Computed values

* HfTaPd₆ (P4/mmm, no. 123), (1 1 1) face: r²SCAN surface energy 2.13 J/m2
* GeIr2O6 (C2/m), (021) surface: r2SCAN+rVV10 surface energy 1.83 J/m2
* Fe₇(BP₄O₁₆)(PO₄)₄ (P1, no. 1), (1 0 -2) face: r2SCAN+U (remark: perhaps lowered by a distortion) surface energy 0.57 J/m2
* Pb₈HfZr₄Ti₃O₂₄ (I4mm, no. 107), (0 0 1) face: r²SCAN surface energy 0.82 J/m2
* BaSi6ON8 (Imm2), (110) surface: r²SCAN surface energy 1.79 J/m2
* Ti₃IrN (Imma, no. 74), (1 0 1) face: r²SCAN surface energy 2.45 J/m2
* ZnAs₂ (P2₁/c, no. 14), (2 1 0) face: r2SCAN+rVV10 surface energy 0.64 J/m2
* Hf3AuN (Cmcm), (130) surface: r²SCAN surface energy 1.87 J/m2
* LiTi₄O₈ (Cm, no. 8), (1 1 0) face: r²SCAN surface energy 0.81 J/m2
* Na2BaSi4 (Ima2), (110) surface: r²SCAN (remark: perhaps lowered by a distortion) surface energy 0.47 J/m2
* Cs2Sr2(CO3)3 (I213), (111) surface: r2SCAN+rVV10 (remark: may be polar) surface energy 0.67 J/m2
* LiVO3 (R-3), (0001) surface: r²SCAN surface energy 0.41 J/m2
* LuHfN₂ (R-3m, no. 166), (10-14) face: r²SCAN surface energy 1.53 J/m2
* SrWN₃ (P2₁/c, no. 14), (0 1 0) face: r²SCAN surface energy 1.02 J/m2
* Hf₆CoBi₂ (P-62m, no. 189), (11-20) face, spin-unpolarized: r²SCAN surface energy 1.44 J/m2
* La₃PtI₃ (I4₁32, no. 214), (3 1 0) face: r2SCAN+rVV10 surface energy 0.58 J/m2